DFT results

Task: estimate the PBE0-D3(BJ)//ωB97X-D3(BJ) result for gaseous MoOCl3⁻ (triplet, anion of: trichlorooxomolybdenum) (remark: the singlet is spin-contaminated, so the true gap is probably about twice this).
Answer: electronic energy of the singlet relative to the triplet 0.28 eV

Task: estimate the r²SCAN-D4//ωB97X-D3(BJ) result for gaseous NbMe4⁻ (triplet, anion of: tetramethylniobium) (remark: the singlet is spin-contaminated, so the true gap is probably about twice this).
Answer: electronic energy of the singlet relative to the triplet 0.41 eV

Q: What does r²SCAN-D4//ωB97X-D3(BJ) give for gaseous TiCl2Br⁻ (triplet, anion of: bromodichlorotitanium) (remark: the singlet is spin-contaminated, so the true gap is probably about twice this)?
A: The electronic energy of the singlet relative to the triplet is 0.26 eV.

Task: estimate the r²SCAN-D4//ωB97X-D3(BJ) result for gaseous MoI4 (name: molybdenum tetraiodide) (remark: the singlet is spin-contaminated, so the true gap is probably about twice this).
Answer: electronic energy of the singlet relative to the triplet 0.38 eV